Calculated properties

According to DFT-PBEsol, ordered Zr0.5Ti0.5O2 in P-4m2 has a lattice constant a of 3.483 Å, a lattice constant c of 5.146 Å, a density of 5.403 g/cm³ and a mean distance to the nearest neighbour of 1.986 Å. Experiment gives Zr0.5Ti0.5O2 (orthorhombic, Pbcn) a density of 5.15 g/cm³ (theoretical density from unit cell). According to DFT-PBEsol, ordered BaSi1.5Ge0.5 in Imm2 ([010] axis strained uniaxially by -1.5%) has a lattice constant a of 4.594 Å, a lattice constant b of 4.644 Å, a lattice constant c of 14.23 Å, a density of 4.721 g/cm³, a mean distance to the nearest neighbour of 2.679 Å and a shortest distance from Si to its first shell of neighbours of 2.335 Å. At the DFT-PBEsol level, C1 Si1 Ti2 in R-3m (+1.5% biaxial strain parallel to (10-10)) shows a lattice constant a of 3.014 Å, a lattice constant c of 19.58 Å, a density of 4.340 g/cm³, a mean distance to the nearest neighbour of 2.251 Å, a shortest distance from C to its first shell of neighbours of 2.094 Å and a longest distance from C to its first shell of neighbours of 2.113 Å. At the DFT-PBE level, Mo1 P4 Ta1 W2 in Pmm2 ([100] axis strained uniaxially by +1%) shows a lattice constant a of 3.292 Å, a lattice constant b of 6.454 Å, a lattice constant c of 5.644 Å, a density of 10.64 g/cm³, a mean distance to the nearest neighbour of 2.472 Å and a shortest distance from W to its first shell of neighbours of 2.478 Å. At the PBE+D3(BJ) level, Ga1 In3 Se2 Te2 in P3m1 (-1.2% biaxial strain parallel to (0001)) shows a lattice constant a of 4.066 Å, a lattice constant c of 17.03 Å, a density of 5.635 g/cm³, a mean distance to the nearest neighbour of 2.687 Å, a shortest distance from In to its first shell of neighbours of 2.621 Å and a longest distance from In to its first shell of neighbours of 2.808 Å. According to DFT-PBE, N6 Ta3 Ti2 W1 in P3 (-1.2% biaxial strain parallel to (0001)) has a lattice constant a of 5.112 Å, a lattice constant c of 5.783 Å, a density of 11.50 g/cm³, a mean distance to the nearest neighbour of 2.034 Å, a shortest distance from Ta to its first shell of neighbours of 2.135 Å and a longest distance from Ta to its first shell of neighbours of 2.160 Å. According to DFT-PBE, Fe2 P3 Y1 Zn1 in Cmcm has a lattice constant a of 3.914 Å, a lattice constant b of 6.736 Å and a lattice constant c of 18.49 Å. At the DFT-PBEsol level, Ga1 Lu1 O3 in P63/mmc shows a lattice constant a of 3.418 Å, a lattice constant c of 11.56 Å, a density of 8.310 g/cm³ and a mean distance to the nearest neighbour of 1.980 Å. In the lab, Ga1 Lu1 O3 (phase not stated) shows a density of 8.8 g/cm³.